Computed values

crystal  symmetry  system  functional  result
tetragonal Na3SbS4  P-421c  element: Na, temperature: 600, vacancies: 2  PET-MAD corrected by r2SCAN, by classical dynamics  log10 of the Na tracer diffusion coefficient (or its upper bound) at 600 K with 2% Na vacancies, from MD with a DFT-corrected potential -5.43 cm²/s; log₁₀ σ_Na (ionic, 600 K, 2% of Na sites vacant, value or upper limit) -0.38 log₁₀ of S/cm
Na13Ta3W2Se20  Cc  element: Na, temperature: 600, vacancies: 2  PET-MAD corrected by r2SCAN+rVV10, by classical dynamics  log10 of the Na tracer diffusion coefficient (or its upper bound) at 600 K with 2% Na vacancies, from MD with a DFT-corrected potential -4.91 cm²/s; log₁₀ σ_Na (ionic, 600 K, 2% of Na sites vacant, value or upper limit) -0.07 log₁₀ of S/cm; E_a for Na diffusion (2% Na-site vacancies, DFT-corrected MLIP-MD) 0.11 eV
Na5WSbS8  I-4  element: Na, temperature: 600, vacancies: 2  PET-MAD corrected by r2SCAN, by classical dynamics  log10 of the Na tracer diffusion coefficient (or its upper bound) at 600 K with 2% Na vacancies, from MD with a DFT-corrected potential -4.68 cm²/s; log₁₀ σ_Na (ionic, 600 K, 2% of Na sites vacant, value or upper limit) 0.24 log₁₀ of S/cm; E_a for Na diffusion (2% Na-site vacancies, DFT-corrected MLIP-MD) 0.09 eV
Na5WSbSe8  P-4  element: Na, temperature: 600, vacancies: 2  PET-MAD corrected by r2SCAN+rVV10, by classical dynamics  log10 of the Na tracer diffusion coefficient (or its upper bound) at 600 K with 2% Na vacancies, from MD with a DFT-corrected potential -4.96 cm²/s; log₁₀ σ_Na (ionic, 600 K, 2% of Na sites vacant, value or upper limit) -0.17 log₁₀ of S/cm; E_a for Na diffusion (2% Na-site vacancies, DFT-corrected MLIP-MD) 0.14 eV
Na5TaWSe8  P-4  element: Na, temperature: 600, vacancies: 2  PET-MAD corrected by r2SCAN+rVV10, by classical dynamics  log10 of the Na tracer diffusion coefficient (or its upper bound) at 600 K with 2% Na vacancies, from MD with a DFT-corrected potential -4.90 cm²/s; log₁₀ σ_Na (ionic, 600 K, 2% of Na sites vacant, value or upper limit) 0.11 log₁₀ of S/cm; E_a for Na diffusion (2% Na-site vacancies, DFT-corrected MLIP-MD) 0.14 eV
Na2O2  Cmce  element: Na, temperature: 600, vacancies: 2  PET-MAD corrected by r2SCAN, by classical dynamics  log10 of the Na tracer diffusion coefficient (or its upper bound) at 600 K with 2% Na vacancies, from MD with a DFT-corrected potential -7.05 cm²/s; log₁₀ σ_Na (ionic, 600 K, 2% of Na sites vacant, value or upper limit) -1.80 log₁₀ of S/cm